formula	symmetry	theory	remark	Δρ₀ per at% excess Mo, constitutional vacancies on the 18e Al sublattice, dilute limit [μΩ·cm]
Al5Mo	R-3c	PBEsol + defect scattering theory	not checked against measurements; this defect holds the excess only below a site fraction of about 8e-06 at 400 °C; may not be converged with the cell's size	67.8